compound  space group  method  RMS displacement of Sr along one axis at 298 K (r2SCAN+U) [angstrom]  Sr-projected mean phonon frequency from r2SCAN+U [1/cm]
Sr2HoMoO6  P2_1/c  harmonic phonons (r2SCAN+U, with PBEsol+U's Born charges)  0.09  126